ZrNi2Ir (P4/mmm); r2SCAN; magnitude of the Ni spin magnetic moment with spin-orbit coupling 0.24 μ_B; total ms (with SOC) 0.42 μB per formula unit
BaIn6Ga2 (P4/mmm); r2SCAN; DOS at the Fermi level 0.49 per eV per atom
Sr2PdAl6 (P-3m1); r2SCAN; incompressibility 61 GPa
low-temperature tetragonal (LTT) Nd2NiO4; r²SCAN+U shifted to the HSE06 gap; refractive index perpendicular to the c axis at 589 nm 2.14; c-axis refractive index at 589 nm 2.21
TeSe2 (R-3m); r²SCAN+rVV10; B/G ratio 1.77; longitudinal wave velocity 3.04 km s⁻¹; shear wave velocity 1.72 km s⁻¹; Debye sound velocity vD 1.92 km s⁻¹; T_Debye 189 K; glass limit of κ_lat 0.39 W/(m·K)
CuCr4VSe8 (F-43m); r2SCAN; slope of Eg versus pressure -4.3 meV/GPa; calculated volume deformation potential of the band gap aV 0.34 eV; calculated rate of change of the minimum vertical gap with the natural logarithm of volume 0.24 eV; volume scaling exponent of the magnetic moment 0.45; bulk modulus B 79.4 GPa
C8H9CuF8N4Sb (P4/nmm), antimony-121 Mössbauer spectra; r²SCAN+rVV10; isomer shift (IS) at the Sb site relative to InSb 9.86 mm/s; Sb quadrupole interaction eQV_zz 0.93 mm/s; main component Vzz of the EFG tensor at Sb -2.13 ×10²¹ V/m²; Sb-site field-gradient asymmetry parameter 0.00
Na2LaYO4 (P2/m); r2SCAN; splitting of the top two valence bands 0.00 eV
Zr4PdAl (I422); r2SCAN; interband imaginary permittivity ε″ at 0.5 eV 128; interband imaginary permittivity ε″ at 0.75 eV 74; interband imaginary permittivity ε″ at 1 eV 48; interband imaginary permittivity ε″ at 1.25 eV 40; interband imaginary permittivity ε″ at 1.5 eV 31; interband imaginary permittivity ε″ at 2 eV 18
Cu2MgSbSe4 (I-42m); r²SCAN+rVV10; ρλ along the worst axis 75.0 ×10⁻¹⁶ Ω m²
Hf3Mn (Immm); r2SCAN; nearest-neighbour Hf–Mn distance 2.60 Å
Ta2WFe (P4/mmm); r2SCAN; main component Vzz of the EFG tensor at Fe -1.98 ×10²¹ V/m²; Fe-site field-gradient asymmetry parameter 0.00